| formula | space group | system | method | remark | result |
|---|---|---|---|---|---|
| In3Al2P5 | C2/m | -2.4% biaxial strain in the (001) plane | DFT (LDA) | - | electronic DOS in a window of about ±0.2 eV centered on the Fermi energy 0.413 states/eV per atom |
| ScTaFeGe2 | C2/m, No. 12 | in the ScZrFeGe2 lattice | DFT-HSE06 | - | electronic DOS in a window of about ±0.2 eV centered on the Fermi energy 0.220 states/eV per atom |
| Mg3ScTe4 | Cmmm | - | PBEsol+SOC | - | electronic DOS in a window of about ±0.2 eV centered on the Fermi energy 0.524 states/eV per atom |
| BaCoSn3 | I4mm, No. 107 | shear strain of +3.6% between the [110] and [001] directions | DFT-PBEsol | - | electronic DOS in a window of about ±0.2 eV centered on the Fermi energy 0.490 states/eV per atom; strain-induced change in total energy 3.200 meV atom⁻¹; shearing stress (τ) 1.159 GPa |
| SrMgGa4 | P-6m2, No. 187 | - | DFT-r2SCAN | - | electronic DOS in a window of about ±0.2 eV centered on the Fermi energy 0.242 states/eV per atom; shear modulus (VRH average) 28.60 GPa; Hill-averaged Young's modulus 72.36 GPa; single-crystal elastic constant C11 105.7 GPa; single-crystal elastic constant C12 40.46 GPa; single-crystal elastic constant C13 33.44 GPa |
| CaPdAgSn2 | I-4m2, No. 119 | - | DFT-PBEsol | - | electronic DOS in a window of about ±0.2 eV centered on the Fermi energy 0.468 states/eV per atom |
| Fe7Al2 | P-3m1, No. 164 | at a pressure of 10 GPa | WC | - | electronic DOS in a window of about ±0.2 eV centered on the Fermi energy 1.009 states/eV per atom; spin polarisation of the electronic states near the Fermi level 2.23 %; largest local spin magnetic moment μ_spin 2.174 Bohr magnetons; magnetocrystalline anisotropy energy (MAE, easy axis positive) 0.032 meV atom⁻¹; MAE density (easy axis if positive) 0.480 MJ/m³; element-resolved orbital moment for the most magnetic element 0.051 Bohr magnetons |
| LaCuO3 | R-3c, No. 167 | uniaxial [0001] strain of -2% | revTPSS | - | electronic DOS in a window of about ±0.2 eV centered on the Fermi energy 0.265 states/eV per atom |
| Ru2Al3 | I4/mmm, No. 139 | uniaxial [100] strain of -1.5% | rSCAN | doubtful: the average over energy may be far from the value at the Fermi level itself, and can even change the other way | electronic DOS in a window of about ±0.2 eV centered on the Fermi energy 0.240 states/eV per atom |
| Hf5TaSiC3 | P3m1, No. 156 | - | DFT-PBEsol | - | electronic DOS in a window of about ±0.2 eV centered on the Fermi energy 0.477 states/eV per atom |
| RuFe2ZnC | P4/mmm | at 5 GPa | LDA+SOC | - | electronic DOS in a window of about ±0.2 eV centered on the Fermi energy 0.876 states/eV per atom; largest local spin magnetic moment μ_spin 1.502 Bohr magnetons; maximum absolute local orbital moment 0.041 Bohr magnetons |
| LaAgAuGa2 | P4/nmm, No. 129 | - | DFT-PBEsol | - | electronic DOS in a window of about ±0.2 eV centered on the Fermi energy 0.584 states/eV per atom |
| chromium | Im-3m, No. 229 | shear strain of +6.75% between the [001] and [110] directions | DFT (LDA) | - | electronic DOS in a window of about ±0.2 eV centered on the Fermi energy 0.707 states/eV per atom; Fermi-surface average of v_F 5.435 10⁵ m/s; strain-induced change in total energy 16.50 meV atom⁻¹; shearing stress (τ) 7.174 GPa |
| InB2NSb2 | P3m1, No. 156 | - | LDA+SOC | - | electronic DOS in a window of about ±0.2 eV centered on the Fermi energy 0.083 states/eV per atom |
| nickel disulfide | P-3m1, No. 164 | - | DFT (LDA) | - | electronic DOS in a window of about ±0.2 eV centered on the Fermi energy 0.442 states/eV per atom; Fermi-surface average of v_F 4.171 10⁵ m/s |
| Mn2FeAs | F-43m, No. 216 | - | OFR2 | doubtful | electronic DOS in a window of about ±0.2 eV centered on the Fermi energy 0.656 states/eV per atom; Fermi-surface average of v_F 1.898 10⁵ m/s; spin polarisation of the electronic states near the Fermi level 98.78 %; largest local spin magnetic moment μ_spin 2.691 Bohr magnetons |
| MgCu2O3 | Cmmm | - | optB88-vdW | - | electronic DOS in a window of about ±0.2 eV centered on the Fermi energy 0.368 states/eV per atom |
| Ti4O5 | I4/m, No. 87 | (001) in-plane biaxial strain of -1% | DFT (LDA) | - | electronic DOS in a window of about ±0.2 eV centered on the Fermi energy 0.407 states/eV per atom |
| Mg3Cu2O5 | Immm, No. 71 | - | DFT-PBEsol | - | electronic DOS in a window of about ±0.2 eV centered on the Fermi energy 0.219 states/eV per atom |
| Ti2Cu3 | I4/mmm, No. 139 | - | vdW-DF-cx | doubtful: the smearing may have much effect on the result | electronic DOS in a window of about ±0.2 eV centered on the Fermi energy 1.059 states/eV per atom; largest local spin magnetic moment μ_spin 0.000 Bohr magnetons |
| TaAu3 | Pmmn, No. 59 | - | HISS | - | electronic DOS in a window of about ±0.2 eV centered on the Fermi energy 0.230 states/eV per atom |
| UPt2 | Cmcm, No. 63 | - | DFT-HSE06 | - | electronic DOS in a window of about ±0.2 eV centered on the Fermi energy 0.493 states/eV per atom; spin polarisation of the electronic states near the Fermi level 1.33 %; largest local spin magnetic moment μ_spin 1.960 Bohr magnetons |
| Sc4PdCu2Ga | R-3m, No. 166 | (11-20) in-plane biaxial strain of +1% | DFT (LDA) | - | electronic DOS in a window of about ±0.2 eV centered on the Fermi energy 0.777 states/eV per atom |
| RuPt3GeSi3 | R3, No. 146 | - | DFT (LDA) | - | electronic DOS in a window of about ±0.2 eV centered on the Fermi energy 0.393 states/eV per atom |
| PtV2S2Se4 | C2/m | - | DFT-r2SCAN | - | electronic DOS in a window of about ±0.2 eV centered on the Fermi energy 0.229 states/eV per atom |
| Pd3S | Cmcm, No. 63 | (010) biaxial strain, ε_∥ = +2%, ε_⊥ = 0 | DFT-r2SCAN | - | electronic DOS in a window of about ±0.2 eV centered on the Fermi energy 0.377 states/eV per atom; strain-induced change in total energy 10.22 meV atom⁻¹; average in-plane stress (σ_xx + σ_yy)/2 (tensile > 0) 4.861 GPa |
| TiAg2Al4 | R-3m | - | DFT-PBEsol | - | electronic DOS in a window of about ±0.2 eV centered on the Fermi energy 0.403 states/eV per atom |
| Hf2MoMn3 | R-3m, No. 166 | - | optPBE-vdW | - | electronic DOS in a window of about ±0.2 eV centered on the Fermi energy 0.852 states/eV per atom; spin polarisation of the electronic states near the Fermi level 26.68 %; largest local spin magnetic moment μ_spin 1.219 Bohr magnetons |
| Fe4PtMn3 | C2/m, No. 12 | - | DFT-r2SCAN | - | electronic DOS in a window of about ±0.2 eV centered on the Fermi energy 0.905 states/eV per atom; spin polarisation of the electronic states near the Fermi level -5.92 %; largest local spin magnetic moment μ_spin 3.135 Bohr magnetons |
| Sn2Hg3Se2Te3 | C2/m, No. 12 | - | DFT-r2SCAN | - | electronic DOS in a window of about ±0.2 eV centered on the Fermi energy 0.302 states/eV per atom |
| D019 WIr3 | - | (11-20) biaxial strain, ε_∥ = +1.6%, ε_⊥ = 0 | DFT-PBEsol | - | electronic DOS in a window of about ±0.2 eV centered on the Fermi energy 0.555 states/eV per atom; strain-induced change in total energy 20.51 meV atom⁻¹; average in-plane stress (σ_xx + σ_yy)/2 (tensile > 0) 13.83 GPa |
| Nb2Ru3 | I4/mmm, No. 139 | - | DFT-PBEsol | - | electronic DOS in a window of about ±0.2 eV centered on the Fermi energy 0.730 states/eV per atom |